crystal & system & functional & remark & result \\
\hline
activated complex in the gas-phase reaction between C₆H₅NH₂ and cyclic CH₂SiH₂CH₂SiH₂ yielding C₆H₅NHSiH₂CH₂SiH₂CH₃ & singlet path; second reactant: a molecular model of a carbosilane ring of two Si; surface modeled: a low-k organosilicate & ωB97X-D3(BJ) & - & imaginary frequency magnitude 353 cm^-1; sum of Hirshfeld charges on the atoms of the first reactant 0.33 e \\
transition state for gas-phase addition of H₂ to MoO₂Br₂ to form MoH(O)(OH)Br₂ & singlet pathway & ωB97X-D3(BJ) & - & imaginary frequency magnitude 1751 cm^-1; molybdenum–hydrogen interatomic distance for the additional bond joining the reactants 1.86 Å; Mayer bond order for the additional inter-reactant Mo-H bond 0.25; sum of Hirshfeld charges on the atoms of the first reactant -0.08 e \\
Si(OCH₃)₄ + H → Si(OCH₂)(OCH₃)₃ + H₂ abstraction transition state in the gas phase & on the S = 1/2 spin surface & ωB97X-D3(BJ) & - & imaginary frequency magnitude 1414 cm^-1; sum of Hirshfeld charges on the atoms of the first reactant 0.04 e; total spin population on the atoms of the first reactant 0.57 \\
GeCl₄ + HI → GeCl₃I + HCl protolysis transition state in the gas phase & singlet pathway & ωB97X-D3(BJ) & - & imaginary frequency magnitude 629 cm^-1; chlorine–iodine interatomic distance for the additional bond joining the reactants 3.22 Å; Mayer bond order for the additional inter-reactant Cl-I bond 0.13; sum of Hirshfeld charges on the atoms of the first reactant 0.00 e \\
the transition state of the gas-phase reaction HfCp2Cl2 + SiH(OSiH3)3 → Hf(Si(OSiH3)3)Cp2Cl + HCl & singlet path; second reactant: a molecular model of a hydride; surface modeled: silica & ωB97X-D3(BJ) & - & imaginary frequency magnitude 664 cm^-1; hafnium–hydrogen interatomic distance for the additional bond joining the reactants 2.24 Å; Mayer bond order for the additional inter-reactant Hf-H bond 0.17; sum of Hirshfeld charges on the atoms of the first reactant 0.18 e \\
transition state of the gas-phase reaction HF + Si(NH2)3 → H + SiF(NH2)3 & doublet path; second reactant: a molecular model of a K centre, which is a threefold Si with an unpaired electron; surface modeled: silicon nitride & ωB97X-D3(BJ) & - & imaginary frequency magnitude 448 cm^-1; hydrogen–silicon interatomic distance for the additional bond joining the reactants 1.68 Å; Mayer bond order for the additional inter-reactant H-Si bond 0.57; sum of Hirshfeld charges on the atoms of the first reactant -0.16 e; total spin population on the atoms of the first reactant 0.59 \\
transition state of the gas-phase ligand exchange MoH2Cp2 + AlI3 → MoHCp2I + AlHI2 & singlet pathway & ωB97X-D3(BJ) & - & imaginary frequency magnitude 307 cm^-1; molybdenum–aluminum interatomic distance for the additional bond joining the reactants 3.55 Å; Mayer bond order for the additional inter-reactant Mo-Al bond 0.13; sum of Hirshfeld charges on the atoms of the first reactant 0.42 e \\
TaI₅ + H → TaI₄ + HI abstraction transition state in the gas phase & on the S = 1/2 spin surface & ωB97X-D3(BJ) & - & imaginary frequency magnitude 328 cm^-1; sum of Hirshfeld charges on the atoms of the first reactant 0.00 e; total spin population on the atoms of the first reactant 0.23 \\
transition state of the gas-phase oxidative addition Ru(tmm)(CO)2 + N2H4 → Ru(NH2)2(tmm)(CO)2 & singlet path; tmm: trimethylenemethane & ωB97X-D3(BJ) & spin-contaminated & imaginary frequency magnitude 975 cm^-1; sum of Hirshfeld charges on the atoms of the first reactant 0.07 e; magnitude of the net spin population on the first reactant's atoms 0.41 \\
transition state of the gas-phase reaction Hf(CH3)2Cp2 + SiH(OSiH3)3 → HfH(CH3)2Cp + Si(OSiH3)3(cyclo[CHCHCHCHCH]) & singlet path; second reactant: a molecular model of a hydride; surface modeled: silica & ωB97X-D3(BJ) & another of the model's groups binds in the highest saddle, which may lie too low & imaginary frequency magnitude 107 cm^-1; hafnium–oxygen interatomic distance for the additional bond joining the reactants 2.40 Å; Mayer bond order for the additional inter-reactant Hf-O bond 0.20; hafnium–silicon interatomic distance for the additional bond joining the reactants 3.05 Å; Mayer bond order for the additional inter-reactant Hf-Si bond 0.20; carbon–silicon interatomic distance for the additional bond joining the reactants 2.65 Å \\
gas-phase protonolysis TS for MoF₆ + (CH₃)₂NNH₂ → Mo(CH₃N(CH₃)NH)F₅ + HF & singlet pathway & ωB97X-D3(BJ) & - & imaginary frequency magnitude 859 cm^-1; sum of Hirshfeld charges on the atoms of the first reactant -0.45 e \\
transition state of the gas-phase oxidative addition Mo(CH2CHCH2)Cp(CO) + SiH2Cl2 → MoH(CH2CHCH2)(SiHCl2)Cp(CO) & step 2 of 2 on the singlet surface & ωB97X-D3(BJ) & - & imaginary frequency magnitude 544 cm^-1; sum of Hirshfeld charges on the atoms of the first reactant 0.01 e \\
transition state of the gas-phase silylation Ru(Me-amd)2(CO)2 + Si2H6 → Ru(Me-amd)(SiH3)(CO)2 + SiH3N(C(CH3)(NCH3))(CH3) & singlet path; Me-amd: N,N'-dimethylacetamidinate & ωB97X-D3(BJ) & - & imaginary frequency magnitude 140 cm^-1; ruthenium–silicon interatomic distance for the additional bond joining the reactants 3.12 Å; Mayer bond order for the additional inter-reactant Ru-Si bond 0.12; sum of Hirshfeld charges on the atoms of the first reactant 0.29 e \\
AlH(CH₃)₂ + N₂H₄ → Al(NH₂NH)(CH₃)₂ + H₂ protolysis transition state in the gas phase & singlet pathway & ωB97X-D3(BJ) & - & imaginary frequency magnitude 1247 cm^-1; aluminum–hydrogen interatomic distance for the additional bond joining the reactants 1.80 Å; Mayer bond order for the additional inter-reactant Al-H bond 0.23; sum of Hirshfeld charges on the atoms of the first reactant 0.01 e \\
transition state for gas-phase addition of HI to MoO₂F₂ to form MoO(OH)F₂I & singlet pathway & ωB97X-D3(BJ) & - & imaginary frequency magnitude 1155 cm^-1; sum of Hirshfeld charges on the atoms of the first reactant 0.12 e \\
transition state of the gas-phase reaction Zr(N(CH3)2)4 + SiH3NHSiH3 → Zr(N(SiH3)2)(N(CH3)2)3 + HN(CH3)2 & singlet path; second reactant: a molecular model of an imide bridge; surface modeled: silicon nitride & ωB97X-D3(BJ) & - & imaginary frequency magnitude 1008 cm^-1; sum of Hirshfeld charges on the atoms of the first reactant 0.11 e \\